crystal	symmetry	case	functional	EA [eV]
MgCd7Te8	F-43m	(210) surface, ending in half a plane of Te over MgCd3, from the bulk band edges	r2SCAN+rVV10	4.70